Simulation summary

LAK on r²SCAN geometries run on amorphous multicomponent oxide with In, Ga and Zn cations in a mole ratio of 2:1:2, O atom (neighbours In at 2.07 Å (which has 5 O), In at 2.07 Å (4 O), In at 2.09 Å (6 O); 3.92 Å from the defect) at an O vacancy holding one H (charge 0; as H on metal; the missing O was bonded to 1 In, 1 Ga and 1 Zn; nearest metals Ga at 1.8 Å, Zn at 1.9 Å, In at 2.7 Å, Zn at 3.0 Å and Zn at 3.3 Å) (remark: a learned potential made the glass; it may ionize in a larger cell; this form is never the stable one in HSE06) finished: integrated s spin density within the atom's PAW sphere = 0.006 electrons, n_p↑ − n_p↓ within the atomic PAW sphere = 0.050 electrons
transition-state theory on r²SCAN+rVV10 run on bare Ru(0001) surface, tricarbonyl(trimethylenemethane)ruthenium adsorbed on a full inhibitor layer of butanethiol (bound by BuSH → C4H9S* + ½ H2; 5.7 per nm²), 1.57 nm² supercell, gas pressure 10 Pa (remark: not checked against measurements; with estimated vibrations) finished: common logarithm of the fraction of sites occupied by the intact molecule at equilibrium at 250 °C, disregarding reactions = -10.6
dielectric-dependent r²SCAN hybrid on r²SCAN geometries run on Si (space group Fd-3m), Mg dopant at an Si lattice site, 1/2⟨110⟩{001} Lomer edge dislocation,, Burgers vector 1/2⟨110⟩, line along ⟨110⟩, glide plane (001), core structure: 5/7 ring, one defect per 15.4 Å of line (remark: the same calculation in r2SCAN missed its lab check; the crystal between the cell's cores is strongly sheared) finished: dislocation binding energy of the defect with charge -1, positive if attractive = 2.00 eV
r²SCAN-D4//ωB97X-D3(BJ) run on reaction IrH2F2(g) + e⁻ → IrH2F⁺(g) + F(g) + 2e⁻ (remark: not checked against measurements) finished: reaction threshold energy from thermochemistry at 0 K = 13.74 eV